{"compound": "AgPd3Hf2", "space_group": "P4mm", "system": "+1% uniaxial strain along [001]", "method": "HSEsol+SOC", "computed band gap Eg [eV]": 0.00}
{"compound": "rhombohedral WS2", "expt.": "optical gap = 2.07 eV (3R)", "method": "vdW-DF-cx", "computed band gap Eg [eV]": 0.94}
{"compound": "Ga2AlB2P5", "space_group": "Cm", "method": "HSE06 hybrid DFT", "computed band gap Eg [eV]": 1.17}
{"compound": "HgRb2Se", "space_group": "Fm-3m", "method": "HSE06 hybrid DFT", "computed band gap Eg [eV]": 2.66}
{"compound": "Cd2Ti", "space_group": "P4/nmm", "method": "HSE06 hybrid DFT", "computed band gap Eg [eV]": 0.00}
{"compound": "GaInF4", "space_group": "C2/c", "method": "HSE03+SOC", "computed band gap Eg [eV]": 3.03}
{"compound": "KRbCs2F4", "space_group": "P2/m", "system": "on the lattice of Cs2RbTlF4", "method": "HSE06 hybrid DFT", "computed band gap Eg [eV]": 7.25}
{"compound": "B2 CoSi", "system": "-0.5% uniaxial strain along [001]", "method": "DFT-LDA", "computed band gap Eg [eV]": 0.00}